K3MoI6 [Fm-3m] was studied in GGA-PBE, where its mh* (harmonic average over directions) equals 2.178 m_0 and its largest single-site spin moment (m_max) equals 2.255 μB. Within PBEsol+D3(BJ), SnSiO4 [C2, no. 5] (under 1.5 GPa) (remark: doubtful) is found to have a mh* (harmonic average over directions) of 5.781 m_0. In experiments on unstrained SiC (4H, P63mc), the hole mass is 1 m_e (density-of-states). Within GFN1-xTB (tight binding), 4H-SiC (-3% equibiaxial strain in (0001)) is found to have a mh* (harmonic average over directions) of 1.049 m_0, a strain energy per atom of 32.91 meV atom⁻¹ and a mean in-plane stress (negative in compression) of -16.26 GPa. KAgCl2 [P-3m1, no. 164] (keeping the RbAgCl2 lattice) was studied in rSCAN, where its mh* (harmonic average over directions) equals 1.706 m_0. Within GGA-PBEsol, SnSiGe2 [I-42d, no. 122] is found to have a mh* (harmonic average over directions) of 0.061 m_0. Within PBE+D3, In3GaSe4 [P3m1, no. 156] (uniaxial [0001] strain of +1%) is found to have a mh* (harmonic average over directions) of 0.149 m_0. Within GGA-PBEsol, Cs2CuScCl6 [P-3m1, no. 164] (remark: doubtful) is found to have a mh* (harmonic average over directions) of 6.060 m_0. Cd4Mg4Te7Se [P3m1, no. 156] was studied in RPBE, where its mh* (harmonic average over directions) equals 0.346 m_0. GeSi2O6 [C2] (+1.5% biaxial strain in the (010) plane) was studied in GGA-PBE (remark: doubtful), where its mh* (harmonic average over directions) equals 3.637 m_0. Ge2STe [Cm, no. 8] (uniaxial [100] strain of -2.4%) was studied in rev-vdW-DF2 (remark: doubtful), where its mh* (harmonic average over directions) equals 0.149 m_0. Within r²SCAN, In2AlAs3 [I-4m2, no. 119] is found to have a mh* (harmonic average over directions) of 0.126 m_0. TiSiO4 [P2, no. 3] (uniaxial [010] strain of -1.2%) was studied in SCAN (remark: doubtful), where its mh* (harmonic average over directions) equals 2.140 m_0. Within r2SCAN+rVV10, As3N5 [Imm2] is found to have a mh* (harmonic average over directions) of 1.397 m_0. CdMg3STe3 [Pmm2, no. 25] was studied in GGA-PBE, where its mh* (harmonic average over directions) equals 0.562 m_0. Within GGA-PBE, Fe3GaO6 [R3] is found to have a mh* (harmonic average over directions) of 1.799 m_0 and a largest single-site spin moment (m_max) of 3.780 μB. Within GGA-PBE, scheelite-type NaLaW2O8 [I-4, no. 82] (+3% [001] uniaxial strain, lateral dimensions fixed) is found to have a mh* (harmonic average over directions) of 2.660 m_0, a strain energy per atom of 2.766 meV atom⁻¹ and a longitudinal stress in uniaxial tension (+) or compression (−) of 2.642 GPa.